Simulation summary

Ti<sub>5</sub>Co<sub>3</sub> [P4/mmm, No. 123] / DFT-r2SCAN / lattice constant a: 2.992 Å / c-axis lattice parameter: 12.68 Å / density ρ: 6.088 g/cc / average nearest-neighbor distance ⟨d<sub>NN</sub>⟩: 2.591 Å / shortest bond length from Co to its first coordination sphere: 2.581 Å / maximum first-shell Co–neighbour separation r<sub>max</sub>: 2.992 Å
Mo<sub>3</sub>Rh<sub>2</sub>Cu<sub>3</sub> [R32, No. 155] / DFT-HSE06 / E<sub>f</sub>: 0.21 eV/atom
C<sub>5</sub>H<sub>3</sub>Br<sub>2</sub>N [Fmm2, No. 42] / HSE06+D3(BJ) / lowest zone-center optical phonon frequency (negative if imaginary): 29.46 cm^-1
Cu<sub>2</sub>CdGeTe<sub>4</sub> [I-4, No. 82], -1.5% (001) biaxial strain / vdW-DF2 / E<sub>strain</sub>: 2.019 meV per atom / mean biaxial stress (tension positive): -0.658 GPa
In<sub>3</sub>AsSb<sub>2</sub> [P-3m1, No. 164], uniaxial strain ε = -1.6% along [0001] / DFT-r2SCAN / calculated band gap: 0.00 eV
Cu<sub>2</sub>Ag [P6<sub>3</sub>/mmc, No. 194] / DFT-HSE06 / calculated band gap: 0.00 eV
Ba<sub>2</sub>IrAl [R3m, No. 160] / WC (remark: doubtful: it includes the strain energy of another functional's geometry) / E<sub>f</sub>: -0.35 eV/atom
C<sub>4</sub>H<sub>5</sub>N<sub>3</sub>O<sub>2</sub> [P1, No. 1], under 2 GPa / r2SCAN+D3(BJ) / maximum first-shell H–neighbour separation r<sub>max</sub>: 1.086 Å / volume change: -9.463 %
InGa<sub>3</sub>Al<sub>2</sub>N<sub>6</sub> [R3, No. 146], -1% (11-20) biaxial strain / DFT-PBEsol / average electron effective mass: 0.20 mₑ
W3Se3S2Te [Cm] / GFN1-xTB (tight binding) (remark: doubtful: it relaxed to a cell whose proportions differ from the given one's by over 8%) / calculated direct band gap: 1.368 eV
Hf<sub>6</sub>CuTeSe [P-6, No. 174] / DFT-r2SCAN / density ρ: 12.52 g/cc / average nearest-neighbor distance ⟨d<sub>NN</sub>⟩: 2.739 Å / lattice constant a: 7.450 Å / c-axis lattice parameter: 3.701 Å / average distance from the Hf site to its first coordination shell: 3.069 Å
CrCo<sub>2</sub>Ge [Fm-3m, No. 225], -4.5% (110) biaxial strain / MS2 / V/N: 10.8 A^3/atom
Cd<sub>5</sub>Zn<sub>2</sub>Se<sub>2</sub>Te<sub>5</sub> [R3m, No. 160] / DFT-HSE06 / calculated direct band gap: 1.066 eV
Eu<sub>2</sub>O<sub>2</sub>Se [P-3m1, No. 164] / OFR2 / density of states within about 0.2 eV of the Fermi energy: 1.421 states/eV per atom / spin polarization near the Fermi level: 97.73 % / max. atomic spin moment m<sub>s</sub>: 5.917 Bohr magnetons
Sr<sub>3</sub>Mg<sub>2</sub>Ag<sub>2</sub>P<sub>4</sub> [P-3m1, No. 164] / PET-MAD-S 1.6 (machine-learned potential) / K<sub>0</sub>: 57 GPa
ReCoGe [P-62m, No. 189] / DFT-PBEsol / density of states within about 0.2 eV of the Fermi energy: 0.986 states/eV per atom / spin polarization near the Fermi level: -17.84 % / Hill-averaged shear modulus G<sub>H</sub>: 116.3 GPa / isotropic Young's modulus in the Voigt–Reuss–Hill (VRH) scheme: 304.7 GPa / elastic tensor component C<sub>11</sub>: 426.0 GPa / elastic tensor component C<sub>12</sub>: 200.1 GPa